formula, space group, method, result
Zr₂RhAl, #38, r²SCAN, σ_abs/V for a small spherical nanoparticle in water at λ = 400–700 nm 15 μm²/μm³; σ_abs/V for a small spherical nanoparticle in water at λ = 700–1350 nm 4.2 μm²/μm³
BaPtBr₅, #15, r2SCAN+rVV10, mean Bader charge on barium atoms 1.60 e; mean Bader charge on platinum atoms 0.51 e; mean Bader charge on bromine atoms -0.42 e
Zr₃Ni₄Ge₄, #71, r²SCAN, plasma energy ħω_p 1.87 eV; Fermi velocity v_F (rms) 2.60 ×10⁵ m/s; ρλ 48.7 ×10⁻¹⁶ Ω m²; smallest principal plasma frequency 1.00 eV; highest plasma frequency ω_p in any direction 2.36 eV; ρλ along the most favorable axis 34.4 ×10⁻¹⁶ Ω m²
Ti₂SeS₃, #166, r2SCAN+rVV10, G 19.6 GPa; elastic modulus 50.2 GPa; ν 0.28; theoretical density 3.63 g/cc; bulk modulus under hydrostatic loading 30.8 GPa; universal anisotropy index A^U 12
MgZr₂Ir₅B₂, #127, r²SCAN, ⟨ε_2^inter⟩ (800–2500 nm) 20
WNi2Rh6, C2/m, r²SCAN, W–Rh nearest-neighbor distance 2.59 angstrom; Ni–Rh nearest-neighbor distance 2.61 angstrom; shortest Rh–Rh distance 2.63 angstrom
NiFe₂Ti₃(PO₄)₆, #1, HSE06, calculated direct gap E_g^dir 2.41 eV
CsK₂BiCl₆, #15, r2SCAN+rVV10, Bi–Cl nearest-neighbor distance 2.68 angstrom; K–Cl nearest-neighbor distance 3.05 angstrom; Cs–Cl nearest-neighbor distance 3.49 angstrom